Formula, Space group, Case, Theory, Remark, Result
reaction Ti(CH3)Cl3(g) + 7/2 [AlH(CH3)2]2(g) → TiAl(s) + 3 Al(CH3)3(g) + 3 Al(CH3)2Cl(g) + 7/2 H2(g), -, -, CCSD(T) with measured sublimation enthalpies and rev-vdW-DF2's formation energy of the solid, -, reaction enthalpy ΔH at T = 298 K 0.89 eV
amorphous InGaZnO₄ surface with OH at an areal density of 6.9 nm⁻², -, "surface Zn atom (bonded to 3 O, and to N of the adsorbate; 1.0 Å below the adsorbate-free surface's top heavy atom) beside intact adsorbed (3-dimethylaminopropyl)dimethylindium, adsorbate coverage of 0.86 per nm²", PBEsol ΔSCF on r²SCAN+rVV10 geometries, "its lab check passed, but had no case like this; one small patch, and a learned potential made the glass; the surface is metastable, as it has a lower form; partly dissociated, with a bond stretched by over 18%; a bond of the surface opens", Zn 2p3/2 core-level shift with respect to the substrate line 0.18 eV
Al3Sc, Pm-3m, "interstitial Br, most stable site, Br takes a site of Al and pushes that atom out, Br next to 9 Al and 4 Sc, host Al displaced off the lattice sites, Br taken from HBr with release of H2", PBEsol on rescaled r²SCAN geometries, not checked against measurements, solution energy without ZPE correction 4.61 eV; solution energy E_sol with r²SCAN ZPE 4.60 eV
4H-carborundum, -, "interstitial C neighboring O at an interstitial site, 4H polytype, charge -1, Cs symmetry, local vibrational mode: the 2nd highest of 5 found about its light atoms", HSE06 at r²SCAN's lattice, -, harmonic vibrational frequency 1070 cm⁻¹
gaseous SiH3(hfac), -, name: (hexafluoroacetylacetonato)silane, G0W0@ωB97X-D3(BJ)//ωB97X-D3(BJ), -, "IE of occupied level 13, numbered from the top with degenerate levels merged 16.6 eV; IE of occupied level 14, numbered from the top with degenerate levels merged 17.3 eV; IE of occupied level 15, numbered from the top with degenerate levels merged 17.3 eV; IE of occupied level 16, numbered from the top with degenerate levels merged 17.4 eV; IE of occupied level 17, numbered from the top with degenerate levels merged 17.9 eV; IE of occupied level 18, numbered from the top with degenerate levels merged 18.8 eV"
Ga vacancy decorated with 3 H atoms near the Al₂O₃/GaN(0001) interface, -, "0.8 Å from the Al₂O₃/Ga-face GaN(0001) interface (interface 1), on the GaN side", TASK, one site in one model; a metastable level in HSE06; the defect moves or rebonds away from this site; includes a wider rearrangement of the stack; an unsure charge correction; its depth differs with its charge; the same calculation in HSE06 missed its lab check, +5/+4 CTL relative to the GaN VBM 0.04 eV
"rearranged form of α-cristobalite SiO2(101) with NH2, after adsorbing 2.5 HF per nm²", -, "reaction HF(g) → HF(surface, split or whole), 1.63 nm² cell", HSE06//r²SCAN+rVV10, "not checked against measurements; the surface is metastable, as it has a lower form", "avg. reaction energy, zero to current coverage -1.13 eV; mean reaction energy between 1.2 nm⁻² and this coverage -1.18 eV"
O-substituted monolayer MoS₂ (2.9 O per nm² on S sites), -, "recoil ejection of MoO2 from the surface, MoO₂ kicked as a unit along the outward surface normal, shared ligands included, bound by 4 Mo-S and 4 O-Mo bonds, Mo 1.66 Å below the topmost atom, 1.40 nm² supercell, T = 0 K", r²SCAN molecular dynamics, not checked against measurements, estimated outward kinetic energy of the ejected MoO₂ after a recoil of 19.18 eV 0.21 eV; estimated outward kinetic energy of the ejected MoO₂ after a recoil of 24.18 eV 6.08 eV